According to ωB97X-D3(BJ), the gas-phase abstraction Pt(acac)2 + Cl → Pt(CH3C(O)CHC(CH2)O)(acac) + HCl (acac: acetylacetonate) has a Hirshfeld charge on the Pt in the first product of 0.34 e, a Cl-H distance (new bond in the second product) of 1.28 Å, a Cl-H Mayer bond order (new bond in the second product) of 0.99 and a Hirshfeld charge on the Cl in the second product of -0.13 e.
At the ωB97X-D3(BJ) level, gas-phase abstraction from PtCl2(CO)2 by GeH3 to form PtCl(CO)2 and GeH3Cl shows a Hirshfeld charge on the Pt in the first product of 0.23 e, a Ge-Cl distance (new bond in the second product) of 2.15 Å, a Ge-Cl Mayer bond order (new bond in the second product) of 1.01 and a Hirshfeld charge on the Ge in the second product of 0.33 e.